Calculations on CaCdAs [C2/m] (same cell size and shape as CaZnAs) with r2SCAN meta-GGA yield a compression modulus of 82 GPa.
Calculations on Mo3S4Te2 [P3m1] ((0001) in-plane biaxial strain of -3%) with rev-vdW-DF2 yield a volume of 19.7 A^3/atom.
With r2SCAN meta-GGA, we obtain for AgGaOS [P21/c] an average distance from the Ag site to its 6 nearest neighbors of 2.793 Å.
Calculations on Mg2CuGaSe4 [C2] with HSE06 hybrid DFT yield a ΔE relative to the I-42m configuration of -0.891 meV per atom.
Calculations on MnCo4Te6 [R-3] (-1% biaxial strain in the (0001) plane) with PET-OMat-S (machine-learned potential) (remark: not the ground state) yield an E_strained − E_unstrained of 1.286 meV per atom and a mean in-plane normal stress in the tension-positive convention of -1.057 GPa.
With GGA-PBEsol, we obtain for MgCdAgInS4 [Cm] (+5.4% shear strain between [001] and [010]) a median of the optical transition energies of 5.140 eV, an E_strained − E_unstrained of 3.444 meV per atom and a shearing stress (τ) of 0.859 GPa.
With MACE-MPA-0 (machine-learned potential), we obtain for Ta6MoW4Cu [Imm2] a ΔHf of -0.06 eV atom⁻¹.
Calculations on Co3CuAg4 [P4/mmm] with WC (remark: doubtful: it includes the strain energy of another functional's geometry) yield a ΔHf of 0.38 eV atom⁻¹.
Calculations on HfTa2C [Cmmm] (+3% strain applied along the [100] axis) with SG4 yield a volume of 16.0 A^3/atom.
Calculations on Pd3AgSn2Sb6 [R-3] with optB88-vdW yield a density of states N(E) averaged over approximately EF ± 0.4 eV of 0.504 states/eV per atom.
Calculations on Cu2SiS2Te [Imm2] with r2SCAN meta-GGA yield a compression modulus of 75 GPa.
Calculations on BaIn4GeSi2 [P4/mmm] (on the lattice of BaMg4GeSi2) with SevenNet-0 (machine-learned potential) yield a compression modulus of 82 GPa.
Calculations on CuS2O7 [P-1] (at a pressure of 3 GPa) with LDA+U yield a theoretical band gap of 0.00 eV.
Calculations on Nb2RuMo [P4/mmm] with r2SCAN meta-GGA (remark: doubtful: differences from other cells or methods may come from unequal k-meshes, smearings or other settings) yield a polycrystalline shear modulus in the Voigt-Reuss-Hill approximation of 98.99 GPa, a Hill-averaged Young's modulus of 261.1 GPa, a C11 of 425.4 GPa, a C12 of 156.1 GPa, a C13 of 140.5 GPa and a C33 of 432.9 GPa.
With SevenNet-0+D3(BJ) (machine-learned potential), we obtain for C6H6N2OS2 [P21] (at a pressure of 1 GPa) (remark: doubtful: it relaxed to a cell whose proportions differ from the given one's by over 8%) a lowest optical phonon frequency at Γ (imaginary shown as negative) of 61.89 1/cm.
Calculations on LaCu3P2 [P-3m1] with r2SCAN meta-GGA yield a lattice parameter a of 4.030 Å, a c-axis length of 6.834 Å, a density of 6.762 g cm⁻³ and an average nearest-neighbor distance of 2.513 Å.